Simulation summary

Mg3ZrPt2 (space group Pmc21)
functional: PET-OMat-S (machine-learned potential)
remark: without LO-TO splitting
ω_max(Γ): 301 1/cm

NiAgCu2In2 (space group P3m1), (11-20) surface, 6.6 Å film
functional: GGA-PBEsol
remark: doubtful: the cell's symmetry or starting geometry may have kept it from a lower structure
work function φ: 4.40 eV

ordered W0.75Mo0.25Mn2 (space group P3m1)
functional: r²SCAN
density of states within about 0.4 eV of the Fermi energy: 1.212 states/eV per atom

MoIr3 (space group P63/mmc), Ta substituting for Mo, 1 in 6
functional: WC
density of states within about 0.4 eV of the Fermi energy: 0.571 states/eV per atom

Na2Li2RuO4 (space group C2/m)
functional: GGA-PBEsol
remark: not the ground state
largest local magnetic moment (spin contribution): 1.180 Bohr magnetons

SrPd2Sb2, (100) thin film, about 14 Å thick, with platinum in place of the outermost palladium
functional: r²SCAN
calculated energy band gap: 0.00 eV

CoAl6Ge2 (space group P31m)
functional: GGA-PBEsol
density of states within about 0.4 eV of the Fermi energy: 0.297 states/eV per atom

LaRh2SbAs(100) slab (space group P4/nmm), film 8.8 angstroms in thickness
functional: r²SCAN
work function φ: 4.00 eV

CaAgAsO4(100) slab (space group I-4), film 13.9 angstroms in thickness
functional: rMS-RPBEl
remark: doubtful: it includes the strain energy of another functional's geometry
specific surface energy: 0.37 J/m^2

PtPd4Ag4 (space group I4/mmm)
functional: EAM (force field)
B0: 149 GPa

La2CoPt3Ge4 (space group C222), Pd substituting for Pt (4-fold site), 1 in 9
functional: HSE
remark: doubtful: it includes the strain energy of another functional's geometry
energy of substitution: 0.29 eV

Ba6S5Te (space group C2/m), P substituting for Te, 1 in 4
functional: r2SCAN+D3(BJ)-ATM
calculated E_LUMO − E_HOMO: 0.746 eV

Y2Ni2Ga(100) slab (space group Immm), film 6.2 angstroms in thickness
functional: GGA-PBEsol
work function φ: 3.51 eV

ordered Ti5Ge1.5Si1.5 (space group P-62m), Ga substituting for Si (GaSi), 1/6 substitution
functional: TM
density of states within about 0.4 eV of the Fermi energy: 0.704 states/eV per atom

ScRhAu2 (space group I-4m2), Cu substituting for Au (site 2 of 2), 1 in 16
functional: r²SCAN
unit-cell parameter a: 4.068 Å
unit-cell edge length c: 8.019 Å
mean dopant–neighbour distance over the 12 closest atoms: 2.818 Å
per-atom volume change ΔV/V0: -0.853 %

Cu2Sb-type manganese aluminum germanide (space group P4/nmm), Sb substituting for Ge (SbGe), 1/8 substitution
functional: GGA-PBEsol
density of states within about 0.4 eV of the Fermi energy: 0.576 states/eV per atom
spin polarization ratio near the Fermi energy: -43.47 %
total spin moment per cell: 13.12 Bohr magnetons
largest local magnetic moment (spin contribution): 1.844 Bohr magnetons